Calculations on MoPd₃ (Pmmn) with optPBE-vdW yield a volume of 15.3 Å³ per atom.
With DFT-r2SCAN, we obtain for AlIrMnPt (F4̄3m) a volume of 14.2 Å³ per atom.